Crystal & Space group & Functional & G$_{VRH}$ [GPa] & VRH Young's modulus [GPa] & Elastic stiffness c11 [GPa] & Elastic stiffness c12 [GPa] & Elastic stiffness c13 [GPa] & Elastic stiffness c33 [GPa] \\
\hline
AuAlTe$_2$ & P3m1, No. 156 & PET-OMat-S (machine-learned potential) & 9.54 & 26.62 & 59.01 & 49.63 & 22.22 & 74.84 \\